Simulation summary

Pb7SSe2Te4 [P1], neutral native lead interstitial (Pb(i)), 28-site supercell by HSE06 hybrid DFT => calculated maximum bandgap in the neighbourhood of the Fermi energy 0.244 eV, calculated E_gap (HOMO-LUMO) 0.239 eV
Mg2Zn4S3Se3 [Cm], neutral Se vacancy (next to 1 Mg and 3 Zn), 48-atom cell by DD-RSH-CAM => calculated maximum bandgap in the neighbourhood of the Fermi energy 3.252 eV, calculated E_gap (HOMO-LUMO) 3.252 eV